Computed values

r²SCAN run on pseudo-hollandite TlCr5S8 finished: shear modulus G = 38.7 GPa, modulus of elasticity in tension = 96.5 GPa, Poisson ratio (ν) = 0.25, mass per unit volume = 4.61 g/cm³, K = 61.3 GPa, elastic anisotropy (universal index) = 0.46